When one impact of a neutral 50 eV Ar atom on β-Si3N4(0001) with 6.0 NH2 and 6.0 NH per nm² (incident along the normal, aimed at a point 0.1 Å from the highest Si atom, on a line that passes 0.52 Å from H 0.9 Å above the top and 0.98 Å from N at the top, slab at 0 K) is calculated with r2SCAN molecular dynamics (remark: one trajectory, not a mean), the maximum depth d$_{max}$ of Ar below the topmost host atom (negative above it) is 0.41 angstrom, the r$_{min}$(projectile–H) over the trajectory is 1.27 angstrom, the r$_{min}$(projectile–N) over the trajectory is 1.79 angstrom, the r$_{min}$(projectile–Si) over the trajectory is 1.58 angstrom, the highest recoil energy among the slab's silicon atoms is 6.38 eV and the highest recoil energy among the slab's nitrogen atoms is 10.00 eV.
We ran r2SCAN molecular dynamics on one impact of a neutral 50 eV Ar atom on Si(100)-(2×1):Br with one Br per dimer Si atom (incident at 30° from the normal, on a line that passes 1.79 Å from Br 2.1 Å above the top and 1.40 Å from Si at the top, slab at 0 K) (remark: one trajectory, not a mean) and found that its maximum depth d$_{max}$ of Ar below the topmost host atom (negative above it) is 0.49 angstrom, its r$_{min}$(projectile–Br) over the trajectory is 1.96 angstrom, its r$_{min}$(projectile–Si) over the trajectory is 1.40 angstrom, its highest recoil energy among the slab's silicon atoms is 24.29 eV and its highest recoil energy among the slab's bromine atoms is 2.70 eV.
When one impact of a neutral 25 eV Ar atom on bare monoclinic HfO2(-111) (incident at 75° from the normal, on a line that passes 1.67 Å from Hf 0.9 Å below the top and 1.94 Å from O 0.4 Å below the top, slab at 0 K) is calculated with r2SCAN molecular dynamics (remark: one trajectory, not a mean), the maximum depth d$_{max}$ of Ar below the topmost host atom (negative above it) is -1.05 angstrom, the r$_{min}$(projectile–Hf) over the trajectory is 2.10 angstrom and the r$_{min}$(projectile–O) over the trajectory is 2.19 angstrom.
We ran r2SCAN molecular dynamics on one impact of a neutral 50 eV Ar atom on slab of Si$_{0.5}$Ge$_{0.5}$(100)-(2×1) with one Cl at each end of every surface dimer (incident at 75° from the normal, on a line that passes 1.96 Å from Cl 2.0 Å above the top and 1.78 Å from Cl 1.9 Å above the top, slab at 0 K) (remark: one trajectory, not a mean) and found that its maximum depth d$_{max}$ of Ar below the topmost host atom (negative above it) is -3.65 angstrom, its r$_{min}$(projectile–Cl) over the trajectory is 2.08 angstrom, its highest recoil energy among the slab's silicon atoms is 0.37 eV, its highest recoil energy among the slab's germanium atoms is 0.85 eV and its highest recoil energy among the slab's chlorine atoms is 0.83 eV.
We ran r2SCAN molecular dynamics on one impact of a neutral 25 eV Ar atom on α-quartz SiO2(0001) with 9.7 geminal silanols per nm², after adding 2.8 HF per nm² (incident along the normal, aimed at a point 0.1 Å from the highest Si atom, on a line that passes 1.57 Å from H 1.6 Å above the top and 1.78 Å from O 1.6 Å above the top, slab at 0 K) (remark: one trajectory, not a mean) and found that its maximum depth d$_{max}$ of Ar below the topmost host atom (negative above it) is -0.09 angstrom, its r$_{min}$(projectile–H) over the trajectory is 1.94 angstrom, its r$_{min}$(projectile–O) over the trajectory is 1.81 angstrom and its r$_{min}$(projectile–Si) over the trajectory is 1.77 angstrom.